We ran DFT (r2SCAN) on the lanthanum yttrium oxide(101̄0) surface (R32) (5.2 Å film) and found that its theoretical band gap is 2.70 eV.

We ran DFT (r2SCAN) on InGa4AlN6 (P3) and found that its theoretical band gap is 2.19 eV.

When wurtzite zinc oxide is calculated with DFT (PBEsol), the lattice constant a is 3.238 Å and the lattice constant c is 5.225 Å. Experiment gives it a = 3.249, c = 5.205 Å (wurtzite, synthetic).

We ran r2SCAN+rVV10 on barium replacing strontium (BaSr) in SrH₄O₃ (Pmc2₁) (1 in 4) (remark: doubtful: it includes the strain energy of another functional's geometry) and found that its substitution energy is 0.41 eV.

We ran DFT (PBEsol) on NiCu2 (Immm) and found that its mean Fermi velocity is 4.773 10⁵ m/s.

We ran MS2 on GeTiSn₂O₈ (R3m) (remark: doubtful: it includes the strain energy of another functional's geometry) and found that its energy of formation is -1.75 eV/atom.

We ran PET-OMat-S (machine-learned potential) on BaHfCCl (R3m) and found that its lowest optical phonon at the zone centre (negative if imaginary) is 83.88 cm⁻¹.

When ScIn2GaN4 (Cmmm) is calculated with DFT (PBE), the lattice constant a is 6.460 Å, the lattice constant b is 12.93 Å, the lattice constant c is 4.600 Å and the density is 6.919 g/cm³.

We ran DFT (PBE) on ordered In₀.₂₅Ga₀.₇₅As₀.₅Sb₀.₅ (P3m1) and found that its theoretical band gap is 0.00 eV.

When Ca₁₂N₄As₃P (Pm) is calculated with rev-vdW-DF2, the mean electron mass is 0.37 m_e.

When a neutral lithium interstitial defect (Liᵢ) in ordered NaBr₀.₅Cl₀.₅ (P4/mmm) (32-atom cell) is calculated with DFT (PBEsol), the largest shift of a host atom is 0.472 Å.

We ran vdW-DF-cx on PdNi₂ (P3̄m1) and found that its density of states within about 0.2 eV of the Fermi level is 1.775 states/eV per atom, its mean Fermi velocity is 2.406 10⁵ m/s, its spin polarisation near the Fermi level is -78.14 % and its largest spin moment on one atom is 0.729 μB.

When ordered Cd₀.₅Hg₀.₅S₀.₅Te₀.₅ (P3m1) is calculated with HSEsol, the theoretical band gap is 0.00 eV.

We ran DFT (PBE) on a (100)-oriented film of Pt₃Au₂Cu (about 9 Å thick (on the ordered crystal's own axes), with Ag for the outermost Au) (remark: doubtful) and found that its density of states within about 0.2 eV of the Fermi level is 0.635 states/eV per atom.

We ran DFT (LDA) on AlSiGeTaO8 (I-4m2) and found that its highest zone-centre vibration of the computed cell is 1054 cm⁻¹.

When the (11-20) surface of In3NP2 (P3m1) (7.9 Å film) is calculated with r2SCAN+D4, the ionization energy is 5.40 eV.

We ran DFT (PBEsol) on a neutral native chromium interstitial (Crᵢ) in ThCr₂Si₂ (I4/mmm) (25-atom cell, from the pure elements) and found that its defect formation energy is 3.13 eV.

We ran PW91 on the RuNi(110) surface (P4/mmm) (9.2 Å film) and found that its density of states within about 0.2 eV of the Fermi level is 1.593 states/eV per atom.

We ran PBEsol+D3(BJ) on the (11-20) surface of Cd2AsCl (P3m1) (4.4 Å film) (remark: doubtful: it includes the strain energy of another functional's geometry) and found that its surface energy is 0.32 J/m2.

We ran rev-vdW-DF2 on a neutral antimony antisite on the germanium site (SbGe) (site 2 of 2) in ScGe₂SbTe₅ (P3m1) (36-atom cell) and found that its mean outward shift of the defect site's first shell of neighbours is 0.078 Å and its largest shift of a host atom is 0.156 Å.

When a neutral Ti-on-Si antisite (next to 4 Si, 2 Ti and 2 Zr) in ZrTi3Si8 (Amm2) (36-atom cell, from the pure elements) is calculated with vdW-DF-C09 (remark: doubtful: it includes the strain energy of another functional's geometry), the defect formation energy is 1.34 eV.

When Hf₂N₂O (C2/m) is calculated with HSE06@PBE, the theoretical widest gap near the Fermi level is 3.195 eV and the theoretical gap between filled and empty levels is 3.195 eV.

We ran PBE+D3(BJ) on arsenic replacing selenium (AsSe) (next to 3 Ta) in TaWS₂Se₂ (P3m1) (12.5% As) and found that its lattice constant a is 3.272 Å, its lattice constant c is 12.44 Å, its mean distance from the doped site to its 3 nearest neighbours is 2.663 Å and its change in volume per atom is -0.578 %.

We ran rev-vdW-DF2 on MoSeTe (P3̄m1) and found that its volume is 23.0 Å³/atom.